C/Ti(0001) penetration TS, C areal density 1.9 × 10¹⁴ cm⁻², lowest-energy subsurface site no deeper than 2.15 Å ↔ lowest-energy site at 2.15–4.3 Å depth by rev-vdW-DF2 (remark: magnetic, but relaxed without spin; a whole plane shifted sideways, so it may depend on the slab's size) → vibrational frequency of C in the fixed host (lower of two modes across the path) 526 cm⁻¹, vibrational frequency of C in the fixed host (higher of two modes across the path) 646 cm⁻¹
transition state for inward diffusion of C at Ti$_{5}$Si$_{3}$(0001) with mixed Si/Ti termination, C areal density 2.1 × 10¹⁴ cm⁻², lowest-energy subsurface site no deeper than 2.15 Å ↔ lowest-energy site at 2.15–4.3 Å depth by rev-vdW-DF2 → vibrational frequency of C in the fixed host (lower of two modes across the path) 466 cm⁻¹, vibrational frequency of C in the fixed host (higher of two modes across the path) 771 cm⁻¹